DFT results

With PBEsol, we obtain for NaTlCl4 (space group I41/a) an electron effective mass m* of 0.45 m_0. With r2SCAN, we obtain for Ba₂SnTeS₆ (space group No. 31) an electron effective mass m* of 0.61 m_0. With r2SCAN, we obtain for CuAg3Si2S2Se4 (space group P1) an electron effective mass m* of 0.18 m_0. Calculations on Co₈P₈Te₅Se₃ (space group No. 1) with SOGGA (remark: doubtful: the gap is so narrow that the bands may be inverted) yield an electron effective mass m* of 1.48 m_0. With LDA, we obtain for Ti2GeO6 (space group C222) (remark: doubtful) an electron effective mass m* of 1.56 m_0. Calculations on CdHg₃Mg₄S₂Se₆ (space group No. 8) with r2SCAN yield an electron effective mass m* of 0.11 m_0. With r2SCAN, we obtain for Cd4ZnSe4S (space group P1) an electron effective mass m* of 0.11 m_0. Calculations on Ba₂Sr₄Te₅S (space group No. 2) with GAM (remark: doubtful) yield an electron effective mass m* of 0.42 m_0. With r²SCAN+rVV10, we obtain for a 2D sheet of HgGaTeI (space group No. 156) (3-layer-thick film) an electron effective mass m* of 0.34 m_0. With r2SCAN, we obtain for a 2D sheet of TaGaOCl₄ (space group No. 5) (2-layer-thick film) an electron effective mass m* of 0.78 m_0. Calculations on InGa₅Te₄S₂ (space group No. 8) with HSE06+D3(BJ) yield an electron effective mass m* of 0.37 m_0. Calculations on a 2D sheet of kermesite (antimony oxysulfide) (space group No. 2) (1 monolayer) with rev-vdW-DF2 yield an electron effective mass m* of 0.75 m_0. With PBEsol, we obtain for kesterite copper zinc silicon sulfide an electron effective mass m* of 0.21 m_0. With LDA, we obtain for LiRhSe₂ (space group No. 164) (remark: doubtful) an electron effective mass m* of 0.25 m_0. With r2SCAN, we obtain for Ge₅Si (space group No. 4) an electron effective mass m* of 0.14 m_0. Calculations on MgGePAs (space group No. 24) with HSE06 (remark: doubtful) yield an electron effective mass m* of 0.27 m_0. With PBEsol, we obtain for MgGa₂Se₂Te₂ (space group No. 1) an electron effective mass m* of 0.16 m_0. Calculations on Ba2CaS3 (space group Immm) with PBEsol (remark: doubtful) yield an electron effective mass m* of 0.42 m_0. With SCAN+rVV10, we obtain for ScIn2N3 (space group P-3m1) an electron effective mass m* of 0.17 m_0. Calculations on Cd₅S₃SeTe (space group No. 44) with mBEEF yield an electron effective mass m* of 0.14 m_0. Calculations on PtTeCl₂ (space group No. 2) with vdW-DF2 yield an electron effective mass m* of 0.60 m_0. With SCAN+rVV10, we obtain for Au₃VSe₄ (space group No. 215) an electron effective mass m* of 0.54 m_0. Calculations on AuSbTe (space group No. 15) with PBEsol yield an electron effective mass m* of 0.15 m_0. Calculations on trigonal potassium hexahydridosilicate with PBEsol+D3(BJ) yield an electron effective mass m* of 0.44 m_0. Calculations on CaHfIrGa (space group F-43m) with r2SCAN (remark: doubtful) yield an electron effective mass m* of 0.73 m_0. With r²SCAN+rVV10, we obtain for a sheet of CaMgP2Se6 (space group R3) (2 layers) an electron effective mass m* of 0.46 m_0. Calculations on Cs₃RbCa₂H₈ (space group No. 38) with AK13 yield an electron effective mass m* of 1.36 m_0. Calculations on MnBe₃Se₄ (space group No. 215) with PBEsol (remark: not the ground state) yield an electron effective mass m* of 0.94 m_0. Calculations on RbKBa4Bi2O10 (space group C2/m) with TASK yield an electron effective mass m* of 1.18 m_0. Calculations on Hg₃Zn₂S₅ (space group No. 8) with r2SCAN yield an electron effective mass m* of 0.09 m_0. Calculations on a 2D sheet of PdP₂S₆ (space group No. 5) (2-layer-thick film) with HSE06+D3 (remark: doubtful) yield an electron effective mass m* of 0.77 m_0. With r2SCAN, we obtain for ZnCdSn₂O₆ (space group No. 155) an electron effective mass m* of 0.19 m_0.